First-principles data

| crystal | case | functional | remark | Co 2p3/2 core-level binding energy (CLBE, Fermi-level reference, aligned to one measured peak) [eV] |
|---|---|---|---|---|
| clean (0001) surface of cobalt | surface Co atom (bonded to 9 Co, and to C and O of the adsorbate; level with the adsorbate-free surface's top heavy atom; one of 3 alike) beside the adsorbed product of the step CCTBA → CO* + C11H10Co2O5* (CCTBA dissociates at its Co-C bond), adsorption density 1.19 nm⁻² | RPBE ΔSCF on r²SCAN+rVV10 geometries | its lab check passed, but had no case like this; its calibration, in a metal, may not carry over; the product may have lower forms; about the mean of a spin-split line | 778.16 |